First-principles data

- AcF2I (P-3m1), uniaxial ε_[1-100] = -2.4%, ε⊥ = 0: HSE06+D3(BJ) calculated electronic band gap 5.21 eV